First-principles data

PBE+D3(BJ) run on GaTaSe4 in P2/m, No. 10, +3% uniaxial strain along [001] finished: a-axis lattice constant = 5.824 Å, b-axis lattice constant = 3.501 Å, c-axis lattice parameter = 6.702 Å, mass density = 6.886 g cm⁻³, avg. NN distance rNN = 2.560 Å, min. Ta–1NN distance = 2.577 Å